Calculated properties

| compound | symmetry | method | net magnetic moment μ [Bohr magnetons per atom] |
|---|---|---|---|
| AlZr2Se6 | P1 | r2SCAN+rVV10 | 0.00 |